Q: What does r2SCAN give for an In atom (bonded to 5 O; 2.72 Å from the defect) at interstitial H (charge -1; as H on metal; nearest metals Zn at 1.6 Å, Zn at 1.8 Å, In at 2.7 Å, Zn at 3.2 Å and Zn at 3.6 Å) in melt-quenched amorphous InGaZnO₄ (quench rate 270 K/ps) (remark: such values missed their lab check, which had only other elements; a learned potential made the glass; the structure isn't a minimum in HSE06; usually not the lowest form at this charge)?
A: The ¹¹⁵In C_Q is 184 MHz and the EFG asymmetry parameter η is 0.67.